First-principles data

formula	space group	system	method	result
RhNi5In3Sn3	Pmm2, No. 25	point defect Sb_Sn (next to 3 In, 4 Ni and 2 Rh), substituted fraction x = 1/6	vdW-DF3-opt2	density of states within about 0.4 eV of the Fermi energy 0.531 states/eV per atom
In2AlPAs2	I-4m2, No. 119	point defect Te_As, 25% Te-doped	DFT (r2SCAN)	theoretical largest gap near EF 0.671 eV; theoretical E_LUMO − E_HOMO 0.000 eV
Ti3Pt2NiSi3	P3m1, No. 156	-	hybrid DFT (HSE06)	theoretical minimum direct band gap 1.810 eV
RuNi4	I4/m	-	DFT (r2SCAN)	formation energy from the elements 0.11 eV per atom
La2Zn4GaAl3	P-4m2, No. 115	neutral point defect V_La, 30-atom cell, μi = μi(pure element)	PET-MAD-S 1.6 (machine-learned potential)	E_form 4.10 eV
La2Ni3AgSi4	P-4m2, No. 115	neutral point defect Ag_La, 30-atom cell, μi = μi(pure element)	DFT (r2SCAN)	E_form 4.20 eV
Ca3Ga4Al2	C2/m, No. 12	neutral point defect Al_Ca (12-fold site), 27 atoms per supercell	DFT (LDA)	density of states within about 0.4 eV of the Fermi energy 0.412 states/eV per atom
InS	R-3m, No. 166	2D slab, 2L	r²SCAN+D3(BJ)	me* 0.23 m₀